First-principles data

hydroxylated (101) face of α-cristobalite SiO2 with 4.9 OH nm⁻² present as single silanols, band of the O-H stretch of hydrogen-bonded OH bonded to Si (2 modes per cell) at the reacting site before the step B-O-H* + HfCl4 → B-O-HfCl3* + HCl (earlier: BCl3 binds at O-H and loses Cl as HCl, then H2O replaces the grafted group's Cl with OH, releasing HCl (twice)), 1.6 nm² supercell / GGA-PBEsol (remark: not checked against measurements; rough, from few k-points) / IR intensity per cell summed over both in-plane directions: 2000 km/mol